Calculated properties

compound; symmetry; theory; imaginary part of the film's refractive index at 248 nm; real part of the film's complex refractive index at 248 nm
Sc2SbS; Pnma, no. 62; r2SCAN+rVV10, with independent particles; 1.74; 2.24